DFT results

crystal, symmetry, method, result
Pt₃S₂Se₄, P-3m1, PBE+D3(BJ), a-axis lattice constant 3.706 Å; lattice parameter c 14.32 Å; density ρ 9.407 g/cm3; average distance from each atom to its closest neighbor 2.476 Å
IrPtNi₂Si₄, Pm, DFT-PBEsol, a-axis lattice constant 5.352 Å; b-axis lattice constant 3.365 Å; lattice parameter c 5.849 Å; density ρ 9.725 g/cm3; average distance from each atom to its closest neighbor 2.319 Å; cell angle beta (conventional cell) 90.23 deg